Calculations on trigonal V$_2$MoO$_6$ (P$\bar{3}$1m) (+1.2% biaxial strain in the (0001) plane) with DFT-PBEsol yield a calculated band gap E$_g$ of 0.00 eV.